r2SCAN run on titanium disilicide (space group Cmcm), H at a vacancy trap on the Si sublattice, minimum-energy Si position, H coordination: 3 Ti + 3 Si finished: d_min(H-Ti) = 2.03 Å, d_min(H-Si) = 2.31 Å, off-centre distance of hydrogen from the closest ideal silicon site (vacated) = 1.17 Å